DFT results

silicon (001)-2x1 passivated with chlorine except at the sites involved, reaction SiH3CH3(g) → SiH3* + CH3* (dissociative adsorption) at the two atoms of one dimer (bare Si and bare Si), computational cell spanning 2.36 nm^2 by RPBE//r2SCAN+rVV10 (remark: not checked against measurements) -> E_ads before reaction (negative = bound) -0.03 eV, product energy relative to the isolated reactants -1.57 eV